Calculated properties

elementary step RuO(C$_{2}$H$_{4}$)F$_{3}$* + * → RuOF$_{3}$* + C$_{2}$H$_{4}$* on Ru(0001) by rev-vdW-DF2 (remark: this method missed its lab check; only an estimate, as no saddle converged; further bonds break past the saddle) → activation barrier from the adsorbed reactant 0.43 eV
the reaction cyclo[CCCHCHCH]* → CCHCHCHC* on Mo(110) precovered with 10.7 O per nm², 1.12 nm² cell by optB88-vdW//rev-vdW-DF2 (remark: the same calculation in rev-vdW-DF2 missed its lab check on clean surfaces' barriers; the layer has a lower arrangement that the search missed; the barrier may be far too high, as the path may not begin at the reactant's lowest pose; the layer rearranges into a higher form than its reference, and a lower one may exist) → activation barrier from the adsorbed reactant 1.01 eV, energy of the transition state less that on the clean surface, both relative to the gas 1.10 eV